Computed values

We ran LDA on the (0001) surface of Ti3Nb2Al2 [R-3m] (6.7 Å film) and found that its specific surface energy is 2.65 J m-2. We ran HISS on C2MnY(11-20) surface [P6_3/mmc, #194] (film thickness 8.4 Å) (remark: doubtful: it includes the strain energy of another functional's geometry) and found that its specific surface energy is 2.16 J m-2. We ran HSE06 on HfNi5Sc4(110) surface [P4/mmm, #123] (film thickness 8.8 Å) (remark: doubtful: it includes the strain energy of another functional's geometry) and found that its specific surface energy is 1.35 J m-2. We ran SevenNet-0 (machine-learned potential) on the (101) surface of Mo5Ir4Ni [P4/mmm] (10.8 Å film) and found that its specific surface energy is 2.87 J m-2. We ran PBEsol on ordered RuGe0.5Sn0.5(110) surface [P4/mmm, #123] (film thickness 6.5 Å) and found that its specific surface energy is 1.39 J m-2. We ran HSE06 on AlLaZn(001) surface [Pnma, #62] (film thickness 11.2 Å) (remark: doubtful: it includes the strain energy of another functional's geometry) and found that its specific surface energy is 1.43 J m-2. When Al4Fe5W(110) surface [P4/mmm, #123] (film thickness 8.1 Å) is calculated with HSE06 (remark: doubtful: it includes the strain energy of another functional's geometry), the specific surface energy is 1.61 J m-2. When Ba9In4(101) surface [I4/m, #87] (film thickness 16.2 Å) is calculated with LDA (remark: doubtful: it includes the strain energy of another functional's geometry), the specific surface energy is 0.64 J m-2.